## hydroxylated ZrO₂(1̄11) in the monoclinic phase, with 4.5 bridging OH/nm², reaction HfI4 → HfI3* + I*, 1.33 nm² surface unit cell
r2SCAN+rVV10 results
remark: not checked against measurements
ΔE_r for forming the adsorbed products from the non-interacting reactants: -3.31 eV

## dissociation of adsorbed CCHCHCHCCH₂CH₂CO into adsorbed CCHCHCHCCHCH₂CO and H on Rh(111)
optB88-vdW//rev-vdW-DF2 results
remark: not checked against measurements
reaction energy E_rxn, non-interacting separate adsorbates: 0.02 eV

## otherwise H-terminated Ge(001)-(2×1), reaction Cl* + H* → HCl(g) (recombinative desorption; both atoms leave one Ge atom) with both atoms from the first of two neighbouring top atoms that aren't dimerised (GeH-Cl and GeH-H), surface cell area 2.56 nm²
rev-vdW-DF2//r2SCAN+rVV10 results
remark: not checked against measurements
reaction energy to the separated products: 1.18 eV
ΔE(ads. products), pre-desorption reaction energy: 1.00 eV
ΔE_des of the gaseous product: 0.18 eV

## the reaction NiCl2* + SiCl3* → NiCl* + SiCl4* on Si-terminated NiSi2(111)
RPBE//rev-vdW-DF2 results
remark: this method puts whole depositions too far uphill
reaction energy E_rxn, non-interacting separate adsorbates: -0.17 eV

## reaction Ru(acac)2(CO)2* + H* → Ru(acac)(CO)2* + Hacac* on Ru/Si-terminated CsCl-type RuSi(110), Hacac: acetylacetone (enol), acac: acetylacetonate
optB88-vdW//rev-vdW-DF2 results
remark: this method puts whole depositions too far uphill
reaction energy E_rxn, non-interacting separate adsorbates: -1.41 eV

## elementary step CH₃C(C)CH₃* + O* → CH₃C(C)CH₂* + OH* on Mo(110)
RPBE//rev-vdW-DF2 results
remark: not checked against measurements
reaction energy E_rxn, non-interacting separate adsorbates: 0.63 eV

## H/Si(110), reaction H(g) + H* → H2(g) (abstraction by a radical) at a surface Si atom, surface cell area 1.25 nm²
r2SCAN+rVV10 results
remark: not checked against measurements
energy of the separated products relative to the separated reactants: -1.18 eV
product-complex energy relative to the separated reactants (products adsorbed, not yet desorbed): -1.21 eV
ΔE_des of the gaseous product: 0.03 eV

## a-Al₂O₃ with an OH site density of 7.2 sites/nm², reaction [C6H13S]* + MoO2Cl2 → Cl* + [C6H13S]MoO2Cl at a full inhibitor layer of hexanethiol (bound by HexSH + OH* → C6H13S* + H2O; 4.5 per nm²), less one molecule per cell,, 1.11 nm² surface unit cell
optB88-vdW//r2SCAN+rVV10 results
remark: not checked against measurements; one patch of a glass that a learned potential made; the separated products may be too high; the slab has a lower form
reaction energy between isolated reactants and isolated products: 0.52 eV

## dissociation of adsorbed CHNH into adsorbed CNH and H on Ir(111)
RPBE//rev-vdW-DF2 results
remark: not checked against measurements
reaction energy E_rxn, non-interacting separate adsorbates: -0.06 eV

## the reaction CCCC* → CCC* + C* on Al/Ir-terminated IrAl(110)
r2SCAN+rVV10//rev-vdW-DF2 results
remark: not checked against measurements
reaction energy E_rxn, non-interacting separate adsorbates: 0.93 eV

## amorphous MoO₃ surface bearing 4.1 OH groups per square nanometer, a model of the native oxide on Mo metal, reaction Ru(dmbd)(CO)3 → C9H9O3Ru* + H* (by C-H scission; Ru(dmbd)(CO)3 = tricarbonyl(2,3-dimethylbutadiene)ruthenium), 1.46 nm² surface unit cell
rev-vdW-DF2//r2SCAN+rVV10 results
remark: not checked against measurements; one patch of a glass that a learned potential made
ΔE_r for forming the adsorbed products from the non-interacting reactants: -0.50 eV

## ring-opening reaction of cyclo[CCH(O)CHCCHCH]* to adsorbed CHCCHCHCCHO over W(110)
optB88-vdW//rev-vdW-DF2 results
remark: not checked against measurements
reaction energy E_rxn, non-interacting separate adsorbates: -1.74 eV

## amorphous porous organosilicate (SiCOH) with a 2:3 molar ratio of methyl groups to silicon (Si₂₇C₁₈O₄₅H₅₄ structural model), reaction Si-CH3 + H2 → Si-H + CH4 of one molecule with one Si-CH3 bond, 3-bond average, typical sites
r2SCAN on r2SCAN+rVV10 geometries results
remark: the same calculation in r2SCAN+rVV10 missed its lab check on reaction energies; the glass is a bond-switching model
reaction energy E_rxn (w.r.t. the isolated molecule and bare glass, by-product outgassed, negative if downhill): -0.13 eV

## the reaction SiH2CH3* → CH3* + SiH2* on Si-terminated tetragonal MoSi2(112)
rev-vdW-DF2 results
remark: not checked against measurements
reaction energy E_rxn, non-interacting separate adsorbates: -0.37 eV

## reaction Pt(CH3)3(Cp)* → Pt(CH3)2(Cp)* + CH3* on Si-terminated PtSi(011) (axes b < a < c)
optB88-vdW//rev-vdW-DF2 results
remark: this method puts whole depositions too far uphill
reaction energy E_rxn, non-interacting separate adsorbates: -2.93 eV

## methylated a-SiO₂ slab modeling SiOCH, bearing 2.8 Si-CH₃ groups and 1.4 OH groups per nm², reaction O-H* + SiH4 → O-SiH3* + H2, 1.45 nm² surface unit cell
optB88-vdW//r2SCAN+rVV10 results
remark: not checked against measurements; one patch of a glass that a learned potential made; the slab may have a lower form
ΔE_r for forming the adsorbed products from the non-interacting reactants: -1.10 eV
reaction energy between isolated reactants and isolated products: -1.04 eV
gaseous product desorption energy: 0.06 eV